Calculated properties

PBEsol run on HfPo(10-10) surface (space group P63/mmc, hexagonal), t_film = 9.6 Å (remark: doubtful: the cells may differ in a second way, such as a distortion that only some of them made, so their differences needn't come from the stated change) finished: electron work function = 3.67 eV
PBEsol run on Y2Co2Zn (space group Immm, orthorhombic), Cu on the Co site, 1 in every 12 substituted (remark: doubtful: it relaxed to a cell whose proportions differ from the given one's by over 8%) finished: substitution energy = -0.04 eV